Relaxed structures from a DFT study of interstitial Na in MgZnO2 (Pmc21)

They can include metastable forms and reference structures, such as a clean host or a free molecule. Learned potentials proposed many of the starting structures, and made any amorphous part.

A periodic cell (Mg16NaO32Zn16, charge +1), relaxed in r2SCAN with forces of up to 0.15 eV/Å left:
65
Lattice="-6.5291 5.614 5.1527 -6.5291 5.614 -5.1527 -6.5291 -5.614 5.1527" pbc="T T T"
Mg -6.561 4.631 -2.612
O -8.178 3.716 -2.02
O -4.912 3.81 -1.99
O -9.791 6.499 -1.981
Mg -9.791 0.871 -0.076
Zn -11.482 3.777 -0.065
Zn -8.099 3.774 -0.066
Mg -6.529 0.965 -0.018
Zn -4.897 3.756 -0.007
Mg -9.791 6.566 -0.008
Zn -11.422 9.35 0.003
Mg -3.262 1.019 0.065
Mg -13.02 6.548 0.063
O -11.412 1.851 0.612
O -8.172 1.852 0.612
O -4.92 1.883 0.61
O -13.058 4.682 0.631
O -6.525 4.682 0.631
O -11.406 7.479 0.611
O -13.065 10.315 0.574
O -9.791 4.704 0.651
Na -9.791 2.807 1.699
Mg -6.492 -0.984 2.542
Mg -3.262 -0.972 2.531
Zn -14.689 7.45 2.539
Mg -9.792 -0.927 2.573
Zn -14.727 1.881 2.587
Zn -4.857 1.881 2.587
Mg -13.043 4.644 2.593
Mg -6.54 4.644 2.593
Zn -11.438 7.549 2.588
Zn -11.626 1.756 2.7
Zn -7.958 1.753 2.702
Mg -9.791 4.879 2.712
O -4.875 -1.899 3.134
O -9.791 0.979 3.14
O -11.378 3.721 3.125
O -8.205 3.72 3.124
O -16.32 6.506 3.132
O -8.142 -1.804 3.162
O -13.174 0.843 3.247
O -6.408 0.843 3.247
O -14.685 3.751 3.169
O -4.897 3.751 3.169
O -13.045 6.533 3.161
O -9.791 6.688 3.26
Mg -6.526 -4.648 5.134
Zn -8.157 -1.857 5.146
Mg -9.791 0.958 5.13
Zn -11.422 3.745 5.134
Zn -8.161 3.745 5.133
Mg -13.091 0.934 5.216
Zn -14.69 3.736 5.157
O -9.791 -0.913 5.729
O -11.435 1.858 5.698
O -8.147 1.858 5.698
O -13.047 4.701 5.727
O -9.791 4.719 5.701
O -8.134 -3.731 5.763
O -14.706 1.865 5.763
O -16.321 4.673 5.757
Mg -9.791 -0.98 7.695
Zn -11.422 1.836 7.692
Zn -14.673 1.935 7.74
O -13.066 0.919 8.313

A periodic cell (Mg16NaO32Zn16, charge +1), relaxed in r2SCAN with forces of up to 0.10 eV/Å left:
65
Lattice="-6.5291 5.614 5.1527 -6.5291 5.614 -5.1527 -6.5291 -5.614 5.1527" pbc="T T T"
Mg -9.793 4.677 -2.571
Mg -6.486 4.673 -2.546
O -8.146 3.808 -1.957
O -9.794 6.542 -1.956
O -4.87 3.736 -1.913
Zn -11.487 9.426 -0.154
Mg -9.793 0.981 -0.047
Mg -3.264 0.974 -0.009
Zn -11.398 3.774 0.025
Zn -8.189 3.775 0.025
Mg -13.036 6.634 0.003
Mg -9.792 6.562 -0.002
Mg -13.008 0.955 0.084
Mg -6.579 0.955 0.08
Zn -5.014 3.713 0.12
O -4.911 1.841 0.586
O -11.395 1.901 0.622
O -8.191 1.901 0.621
O -9.794 4.73 0.638
O -13.02 4.764 0.611
O -6.567 4.764 0.612
O -11.401 7.544 0.64
O -13.032 10.318 0.639
Mg -6.572 -0.941 2.606
Zn -14.686 1.827 2.577
Zn -4.901 1.828 2.577
Zn -11.403 1.929 2.608
Zn -8.183 1.928 2.607
Mg -13.046 4.68 2.567
Mg -9.794 4.708 2.602
Mg -6.541 4.681 2.567
Zn -14.678 7.554 2.626
Zn -11.572 7.411 2.686
O -14.681 3.741 3.027
O -4.906 3.742 3.028
O -16.323 6.578 3.089
O -8.188 -1.877 3.24
O -4.911 -1.806 3.196
O -13.03 0.943 3.188
O -6.556 0.942 3.187
O -11.428 3.817 3.189
O -8.16 3.816 3.188
O -9.793 6.616 3.157
O -13.136 6.505 3.266
O -9.793 1.098 3.375
Mg -9.795 -0.793 3.508
Zn -14.627 3.811 4.997
Mg -13.081 1.02 5.157
Zn -11.44 3.81 5.17
Zn -8.147 3.81 5.169
Zn -8.043 -1.9 5.273
Mg -9.793 1.167 5.364
O -16.322 4.705 5.445
O -9.794 -0.851 5.598
O -8.147 -3.773 5.739
O -14.713 1.931 5.794
O -11.496 1.948 5.805
O -8.091 1.948 5.805
O -13.083 4.705 5.791
O -9.793 4.727 5.765
Na -16.32 3.123 6.859
Mg -9.793 -0.926 7.685
Zn -14.542 1.798 7.844
Zn -11.439 1.94 7.779
O -12.978 0.891 8.422

A periodic cell (Mg16NaO32Zn16, charge +1), relaxed in r2SCAN:
65
Lattice="-6.5291 5.614 5.1527 -6.5291 5.614 -5.1527 -6.5291 -5.614 5.1527" pbc="T T T"
Mg -6.494 4.482 -2.302
O -8.215 3.68 -1.969
O -4.773 3.68 -1.968
O -9.814 6.48 -2.014
Mg -9.807 6.55 -0.065
Mg -9.816 0.959 0.007
Mg -6.493 0.957 -0.019
Mg -3.171 0.959 0.008
Zn -8.178 3.674 0.001
Zn -4.809 3.674 0
Mg -13.023 6.548 -0.017
Zn -11.43 9.336 0.012
Zn -11.287 3.805 0.081
O -6.493 4.603 0.405
O -13.024 4.653 0.547
O -8.149 1.815 0.587
O -4.838 1.815 0.587
O -9.707 4.73 0.646
O -11.4 7.441 0.576
O -11.436 1.881 0.651
O -13.022 10.173 0.813
Mg -13.024 0.828 1.043
Mg -6.493 4.637 2.431
Mg -9.726 -1 2.542
Mg -3.262 -1 2.542
Mg -13.024 4.673 2.527
Mg -6.494 -0.943 2.555
Zn -8.093 1.87 2.564
Zn -4.894 1.868 2.564
Mg -16.341 4.683 2.614
Mg -9.704 4.683 2.614
Zn -14.664 7.438 2.556
Zn -11.382 7.438 2.555
Zn -14.77 1.924 2.741
Zn -11.275 1.924 2.737
O -13.024 0.889 3.067
O -9.702 0.867 3.138
O -14.67 3.813 3.118
O -11.376 3.813 3.117
O -8.095 -1.932 3.185
O -4.893 -1.933 3.185
O -6.495 0.901 3.174
O -8.082 3.749 3.165
O -4.904 3.747 3.164
O -16.321 6.547 3.184
O -13.023 6.527 3.165
O -9.725 6.547 3.184
Na -6.495 -3.314 4.164
Mg -9.711 0.937 5.087
Zn -14.664 3.832 5.104
Zn -11.383 3.832 5.103
Zn -8.23 -1.81 5.232
Zn -8.086 3.723 5.165
Mg -13.023 0.951 5.267
O -14.723 1.913 5.507
O -11.323 1.914 5.507
O -8.117 1.827 5.729
O -16.319 4.693 5.729
O -13.023 4.703 5.748
O -9.727 4.692 5.728
O -8.082 -3.731 5.804
O -9.81 -0.883 5.799
Zn -14.786 1.865 7.473
Zn -11.261 1.865 7.472
O -13.023 0.957 7.617

A periodic cell (Mg40NaO80Zn40, charge +1), relaxed in r2SCAN:
161
Lattice="13.0582 0 0 6.5291 5.614 -10.3053 6.5291 11.228 5.1527" pbc="T T T"
Mg 6.534 4.649 -7.726
Mg 13.052 4.65 -7.726
Mg 16.322 4.639 -7.748
Mg 9.793 4.658 -7.711
Zn 8.17 7.481 -7.712
Zn 11.419 7.481 -7.712
Zn 14.683 7.461 -7.7
Zn 17.965 7.462 -7.7
Mg 13.081 10.216 -7.713
Mg 19.564 10.216 -7.713
Mg 9.793 10.276 -7.723
Mg 16.322 10.254 -7.709
O 22.851 12.195 -7.153
O 6.542 6.518 -7.118
O 9.794 6.529 -7.107
O 13.046 6.518 -7.118
O 16.323 6.504 -7.141
O 14.705 9.337 -7.119
O 17.94 9.337 -7.119
O 11.422 9.373 -7.128
O 21.222 9.373 -7.127
O 16.322 12.123 -7.095
O 13.181 12.065 -7.043
O 19.463 12.065 -7.043
Zn 4.899 3.739 -5.162
Zn 14.688 3.739 -5.162
Mg 16.323 6.549 -5.164
Mg 22.852 12.178 -5.154
Zn 8.163 3.751 -5.134
Zn 11.427 3.751 -5.133
Mg 6.535 6.563 -5.149
Mg 9.794 6.567 -5.136
Mg 13.054 6.564 -5.149
Zn 14.7 9.345 -5.136
Zn 17.948 9.345 -5.136
Zn 8.164 9.351 -5.137
Zn 11.426 9.352 -5.138
Mg 13.098 12.151 -5.072
Mg 16.323 12.177 -5.127
Mg 19.548 12.151 -5.072
Zn 14.697 14.965 -5.127
Zn 17.948 14.966 -5.126
Zn 21.214 14.969 -5.145
Zn 24.49 14.968 -5.144
O 16.323 4.68 -4.564
O 8.161 7.472 -4.551
O 11.427 7.472 -4.551
O 14.696 7.459 -4.569
O 17.951 7.459 -4.569
O 11.438 13.077 -4.588
O 21.209 13.078 -4.588
O 13.053 15.917 -4.552
O 19.593 15.917 -4.552
O 22.852 15.942 -4.591
O 6.523 4.693 -4.543
O 9.794 4.696 -4.531
O 13.065 4.694 -4.543
O 9.795 10.315 -4.547
O 13.065 10.281 -4.518
O 16.324 10.306 -4.531
O 19.583 10.28 -4.518
O 14.707 13.09 -4.524
O 17.94 13.09 -4.524
O 16.322 15.925 -4.534
Zn 4.897 1.861 -2.566
Zn 8.124 1.933 -2.559
Zn 11.463 1.934 -2.558
Zn 14.692 1.861 -2.566
Mg 16.322 4.623 -2.6
Mg 6.513 4.674 -2.572
Mg 9.793 4.672 -2.559
Mg 13.073 4.674 -2.572
Zn 8.161 7.481 -2.565
Zn 11.426 7.481 -2.565
Zn 14.691 7.47 -2.592
Zn 17.954 7.47 -2.592
Mg 9.793 10.267 -2.572
Mg 13.05 10.257 -2.559
Mg 16.323 10.272 -2.571
Mg 19.595 10.257 -2.559
Zn 11.428 13.085 -2.578
Zn 21.217 13.085 -2.578
Zn 14.703 13.096 -2.538
Zn 17.945 13.097 -2.538
O 4.897 3.746 -1.978
O 14.689 3.746 -1.979
O 8.146 3.798 -1.967
O 11.44 3.798 -1.967
O 6.518 6.543 -1.957
O 9.793 6.541 -1.956
O 13.068 6.543 -1.958
O 16.322 6.506 -2.001
O 8.166 9.362 -1.969
O 11.421 9.363 -1.969
O 14.696 9.355 -1.983
O 17.949 9.355 -1.984
O 9.793 12.142 -1.976
O 13.06 12.134 -1.969
O 19.586 12.133 -1.968
O 11.426 14.967 -2.005
O 14.692 14.977 -1.97
O 17.953 14.978 -1.97
O 21.218 14.967 -2.005
O 9.793 1.089 -1.886
O 16.323 12.127 -1.936
Mg 16.323 6.479 -0.061
Mg 3.265 0.957 0.019
Mg 6.53 0.956 0.017
Mg 13.058 0.956 0.017
Zn 4.908 3.728 0.011
Zn 14.679 3.728 0.01
Zn 8.156 3.763 0.019
Zn 11.431 3.763 0.019
Mg 6.524 6.573 0.008
Mg 9.794 6.569 0.011
Mg 13.062 6.573 0.008
Zn 8.18 9.359 0.016
Zn 11.407 9.359 0.015
Zn 14.626 9.4 -0.037
Zn 18.02 9.398 -0.037
Mg 9.794 12.186 0.005
Mg 13.053 12.195 0.008
Mg 16.324 12.19 0.027
Mg 19.593 12.194 0.009
Mg 9.794 1.024 0.081
O 1.631 1.855 0.604
O 4.899 1.854 0.604
O 8.139 1.886 0.62
O 11.449 1.886 0.62
O 3.264 4.665 0.614
O 6.519 4.71 0.628
O 9.793 4.702 0.624
O 13.068 4.71 0.627
O 8.156 7.476 0.607
O 11.431 7.476 0.607
O 14.707 7.473 0.638
O 17.939 7.473 0.638
O 9.794 10.316 0.627
O 13.042 10.32 0.621
O 19.603 10.319 0.621
O 11.425 13.089 0.596
O 14.688 13.089 0.608
O 17.959 13.089 0.609
O 21.222 13.09 0.596
O 16.323 10.319 0.689
Na 16.322 8.42 1.72
Zn 8.213 7.487 2.588
Zn 11.373 7.487 2.588
Mg 6.523 10.27 2.594
Mg 9.793 10.276 2.6
Mg 13.063 10.27 2.593
Zn 5.103 7.363 2.724
Zn 14.483 7.364 2.723
Mg 16.322 10.507 2.74
O 14.735 9.337 3.134
O 17.909 9.338 3.135
O 8.153 9.36 3.182
O 11.433 9.36 3.182
O 9.794 12.144 3.199
O 13.068 12.14 3.194
O 19.577 12.14 3.194

A periodic cell (Mg16NaO32Zn16, charge +1), relaxed in r2SCAN with forces of up to 0.13 eV/Å left:
65
Lattice="-6.5291 5.614 5.1527 -6.5291 5.614 -5.1527 -6.5291 -5.614 5.1527" pbc="T T T"
Mg -6.561 4.634 -2.62
O -4.905 3.734 -2.145
O -8.157 3.702 -1.994
O -9.684 6.43 -1.807
Mg -6.555 0.823 -0.221
Zn -4.822 3.76 -0.17
Mg -3.28 0.931 -0.083
Mg -9.769 0.951 -0.005
Zn -11.412 3.704 -0.028
Zn -8.162 3.71 -0.025
Mg -13.065 0.993 0.059
Mg -13.119 6.497 0.129
Zn -11.43 9.427 0.102
O -4.948 1.839 0.169
Mg -9.686 6.463 0.207
O -11.399 7.439 0.468
O -11.398 1.836 0.612
O -8.095 1.802 0.62
O -13.059 4.603 0.573
O -9.776 4.58 0.646
O -13.097 10.32 0.565
O -6.495 4.642 0.655
Na -6.256 2.616 1.665
Mg -9.785 -0.98 2.525
Mg -13.066 4.538 2.523
Zn -14.745 7.456 2.536
Mg -3.245 -0.973 2.557
Mg -6.518 -0.93 2.572
Zn -14.705 1.828 2.584
Zn -11.462 1.835 2.589
Mg -9.783 4.563 2.6
Zn -11.42 7.426 2.621
Zn -8.306 1.76 2.685
Mg -6.534 4.805 2.688
O -13.097 6.447 2.969
O -4.883 -1.841 3.147
O -8.102 3.685 3.126
O -9.743 6.476 3.057
O -8.162 -1.831 3.162
O -9.874 0.841 3.224
O -13.073 0.868 3.174
O -14.712 3.703 3.161
O -11.43 3.705 3.189
O -4.938 3.719 3.2
O -16.338 6.498 3.179
O -6.538 0.935 3.254
Zn -4.766 1.779 3.42
Zn -8.186 -1.906 5.142
Mg -13.037 0.904 5.144
Zn -14.671 3.694 5.144
Zn -8.178 3.722 5.128
Mg -9.835 0.912 5.189
Zn -11.43 3.709 5.18
O -8.213 1.851 5.709
O -16.287 4.689 5.724
O -13.059 4.672 5.746
O -9.791 4.688 5.732
O -8.209 -3.779 5.754
O -9.805 -0.953 5.764
O -14.62 1.84 5.778
O -11.439 1.833 5.762
Mg -9.816 -1.001 7.737
Zn -14.652 1.914 7.749
Zn -11.41 1.892 7.739
O -13.041 1.007 8.409

A periodic cell (Mg16NaO32Zn16, charge +1), relaxed in HSE06:
65
Lattice="-6.5291 5.614 5.1527 -6.5291 5.614 -5.1527 -6.5291 -5.614 5.1527" pbc="T T T"
Mg -6.559 4.629 -2.614
O -8.177 3.719 -2.018
O -4.912 3.809 -1.987
O -9.791 6.501 -1.977
Mg -9.791 0.87 -0.081
Zn -11.48 3.768 -0.068
Zn -8.102 3.767 -0.067
Mg -6.531 0.967 -0.018
Zn -4.897 3.757 -0.004
Mg -9.791 6.564 -0.002
Zn -11.424 9.347 0.003
Mg -3.262 1.022 0.067
Mg -13.021 6.553 0.063
O -11.408 1.849 0.619
O -8.175 1.848 0.619
O -4.921 1.883 0.61
O -13.051 4.684 0.623
O -6.532 4.683 0.623
O -11.405 7.477 0.613
O -13.066 10.315 0.571
O -9.792 4.697 0.654
Na -9.791 2.804 1.695
Mg -6.494 -0.985 2.539
Mg -3.262 -0.97 2.535
Zn -14.689 7.453 2.541
Mg -9.792 -0.933 2.572
Zn -14.727 1.881 2.586
Zn -4.856 1.881 2.586
Mg -13.044 4.643 2.588
Mg -6.538 4.643 2.589
Zn -11.44 7.549 2.589
Zn -11.624 1.758 2.704
Zn -7.96 1.758 2.705
Mg -9.791 4.891 2.714
O -4.877 -1.895 3.134
O -9.791 0.975 3.134
O -11.375 3.725 3.122
O -8.208 3.726 3.122
O -16.32 6.505 3.127
O -8.142 -1.805 3.165
O -13.171 0.844 3.244
O -6.411 0.844 3.243
O -14.684 3.751 3.17
O -4.899 3.751 3.17
O -13.046 6.53 3.161
O -9.791 6.692 3.26
Mg -6.522 -4.647 5.135
Zn -8.156 -1.856 5.149
Mg -9.791 0.96 5.128
Zn -11.42 3.742 5.133
Zn -8.163 3.743 5.133
Mg -13.091 0.939 5.216
Zn -14.688 3.733 5.155
O -9.791 -0.91 5.728
O -11.433 1.857 5.701
O -8.149 1.857 5.701
O -13.046 4.701 5.723
O -9.792 4.721 5.704
O -8.132 -3.731 5.763
O -14.707 1.864 5.766
O -16.32 4.673 5.754
Mg -9.791 -0.983 7.696
Zn -11.423 1.839 7.694
Zn -14.672 1.935 7.741
O -13.066 0.917 8.314

A periodic cell (Mg16NaO32Zn16, net moment 1 μB), relaxed in HSE06 with forces of up to 0.20 eV/Å left:
65
Lattice="-6.5291 5.614 5.1527 -6.5291 5.614 -5.1527 -6.5291 -5.614 5.1527" pbc="T T T"
Mg -6.561 4.631 -2.613
O -8.177 3.717 -2.02
O -4.912 3.807 -1.992
O -9.791 6.498 -1.982
Mg -9.791 0.874 -0.073
Zn -11.479 3.776 -0.065
Zn -8.103 3.776 -0.065
Mg -6.528 0.965 -0.019
Zn -4.899 3.761 -0.008
Mg -9.791 6.565 -0.008
Zn -11.422 9.351 0.001
Mg -3.262 1.021 0.065
Mg -13.019 6.55 0.063
O -11.413 1.852 0.614
O -8.17 1.852 0.614
O -4.92 1.886 0.608
O -13.055 4.686 0.629
O -6.527 4.686 0.629
O -11.404 7.48 0.611
O -13.064 10.317 0.573
O -9.791 4.707 0.656
Na -9.791 2.806 1.703
Mg -6.493 -0.983 2.54
Mg -3.262 -0.972 2.531
Zn -14.691 7.451 2.54
Mg -9.791 -0.931 2.572
Zn -14.725 1.878 2.586
Zn -4.858 1.877 2.585
Mg -13.046 4.644 2.591
Mg -6.537 4.644 2.591
Zn -11.438 7.545 2.588
Zn -11.622 1.753 2.7
Zn -7.961 1.752 2.701
Mg -9.791 4.877 2.717
O -4.877 -1.897 3.133
O -9.791 0.97 3.14
O -11.383 3.724 3.126
O -8.2 3.724 3.126
O -16.32 6.502 3.135
O -8.141 -1.807 3.161
O -13.174 0.841 3.248
O -6.408 0.841 3.248
O -14.687 3.75 3.167
O -4.896 3.749 3.167
O -13.046 6.53 3.162
O -9.791 6.683 3.26
Mg -6.526 -4.649 5.134
Zn -8.155 -1.853 5.145
Mg -9.791 0.959 5.13
Zn -11.421 3.744 5.134
Zn -8.161 3.744 5.133
Mg -13.093 0.936 5.216
Zn -14.69 3.737 5.154
O -9.791 -0.91 5.728
O -11.435 1.856 5.698
O -8.147 1.857 5.698
O -13.048 4.703 5.726
O -9.791 4.723 5.701
O -8.134 -3.728 5.761
O -14.707 1.866 5.763
O -16.32 4.676 5.756
Mg -9.791 -0.979 7.694
Zn -11.421 1.837 7.693
Zn -14.674 1.931 7.741
O -13.066 0.916 8.314

A periodic cell (Mg16NaO32Zn16, charge +1), relaxed in DD-RSH-CAM with forces of up to 0.12 eV/Å left:
65
Lattice="-6.5291 5.614 5.1527 -6.5291 5.614 -5.1527 -6.5291 -5.614 5.1527" pbc="T T T"
Mg -6.555 4.644 -2.609
O -8.171 3.73 -2.023
O -4.911 3.805 -1.994
O -9.791 6.508 -1.971
Mg -9.791 0.866 -0.072
Zn -11.482 3.772 -0.068
Zn -8.1 3.771 -0.068
Mg -6.532 0.959 -0.013
Zn -4.896 3.758 -0.004
Mg -9.791 6.551 0.002
Zn -11.423 9.346 0.001
Mg -3.262 1.007 0.059
Mg -13.022 6.548 0.057
O -11.405 1.853 0.617
O -8.177 1.852 0.616
O -4.917 1.876 0.603
O -13.053 4.687 0.623
O -6.529 4.686 0.623
O -11.406 7.471 0.607
O -13.063 10.314 0.58
O -9.792 4.684 0.654
Na -9.79 2.801 1.698
Mg -6.499 -0.97 2.544
Mg -3.262 -0.958 2.542
Zn -14.691 7.458 2.542
Mg -9.791 -0.931 2.571
Zn -14.721 1.874 2.584
Zn -4.861 1.875 2.584
Mg -13.049 4.655 2.584
Mg -6.533 4.655 2.584
Zn -11.435 7.54 2.587
Zn -11.604 1.767 2.701
Zn -7.98 1.767 2.702
Mg -9.792 4.875 2.704
O -4.882 -1.884 3.129
O -9.791 0.969 3.144
O -11.383 3.733 3.122
O -8.2 3.734 3.122
O -16.32 6.509 3.14
O -8.142 -1.808 3.158
O -13.154 0.856 3.242
O -6.429 0.856 3.241
O -14.684 3.751 3.162
O -4.898 3.751 3.163
O -13.049 6.534 3.169
O -9.791 6.667 3.256
Mg -6.521 -4.655 5.14
Zn -8.158 -1.856 5.148
Mg -9.791 0.951 5.134
Zn -11.421 3.744 5.136
Zn -8.162 3.744 5.137
Mg -13.09 0.933 5.21
Zn -14.689 3.732 5.153
O -9.791 -0.912 5.738
O -11.434 1.853 5.697
O -8.149 1.853 5.697
O -13.049 4.7 5.732
O -9.792 4.716 5.715
O -8.136 -3.738 5.755
O -14.705 1.857 5.76
O -16.32 4.674 5.757
Mg -9.791 -0.971 7.701
Zn -11.421 1.844 7.695
Zn -14.677 1.926 7.74
O -13.063 0.921 8.322

A periodic cell (Mg16NaO32Zn16, net moment 1 μB), relaxed in DD-RSH-CAM:
65
Lattice="-6.5291 5.614 5.1527 -6.5291 5.614 -5.1527 -6.5291 -5.614 5.1527" pbc="T T T"
Mg -6.555 4.64 -2.607
O -8.174 3.727 -2.026
O -4.907 3.806 -1.994
O -9.791 6.503 -1.968
Mg -9.791 0.864 -0.076
Zn -11.481 3.775 -0.067
Zn -8.101 3.775 -0.067
Mg -6.532 0.957 -0.013
Zn -4.897 3.761 -0.003
Mg -9.791 6.554 0.002
Zn -11.424 9.35 0
Mg -3.262 1.005 0.057
Mg -13.021 6.546 0.057
O -11.405 1.852 0.615
O -8.178 1.852 0.614
O -4.916 1.877 0.6
O -13.054 4.689 0.628
O -6.528 4.689 0.628
O -11.407 7.473 0.606
O -13.062 10.316 0.584
O -9.791 4.692 0.657
Na -9.791 2.804 1.693
Mg -6.499 -0.974 2.546
Mg -3.262 -0.959 2.539
Zn -14.69 7.455 2.54
Mg -9.791 -0.923 2.57
Zn -14.724 1.873 2.583
Zn -4.858 1.873 2.583
Mg -13.044 4.653 2.588
Mg -6.538 4.653 2.588
Zn -11.439 7.539 2.589
Zn -11.615 1.76 2.7
Zn -7.968 1.759 2.701
Mg -9.791 4.883 2.706
O -4.88 -1.887 3.127
O -9.791 0.976 3.141
O -11.376 3.73 3.122
O -8.207 3.73 3.121
O -16.32 6.506 3.139
O -8.146 -1.808 3.158
O -13.167 0.848 3.245
O -6.415 0.848 3.245
O -14.684 3.752 3.161
O -4.899 3.752 3.161
O -13.05 6.531 3.171
O -9.791 6.676 3.255
Mg -6.522 -4.657 5.14
Zn -8.157 -1.853 5.149
Mg -9.791 0.95 5.13
Zn -11.422 3.747 5.137
Zn -8.161 3.747 5.137
Mg -13.09 0.932 5.209
Zn -14.688 3.736 5.152
O -9.791 -0.91 5.738
O -11.433 1.853 5.693
O -8.149 1.853 5.693
O -13.05 4.702 5.737
O -9.791 4.718 5.714
O -8.137 -3.737 5.752
O -14.705 1.859 5.758
O -16.32 4.675 5.758
Mg -9.791 -0.972 7.701
Zn -11.422 1.841 7.693
Zn -14.673 1.926 7.741
O -13.062 0.917 8.324
